Task: estimate the r²SCAN result for triclinic Li2AlGaSeTe3 [P1, triclinic].
Answer: hole mass (harmonic mean over directions) 0.461 m_e, shear modulus (Hill average) 15.62 GPa, Young's modulus (Hill average) 40.38 GPa, highest zone-centre vibration of the computed cell 343.9 cm⁻¹, energy of mixing from Li2Al2SeTe3 and Li2Ga2SeTe3 in the C2 structure 0.507 meV/atom and Poisson's ratio (Hill average) 0.292